## MgTa2O6 [P42/mnm], +1.6% uniaxial strain along [110], other dimensions held
HSE results
lowest optical phonon at the zone centre (negative if imaginary): -31.16 cm⁻¹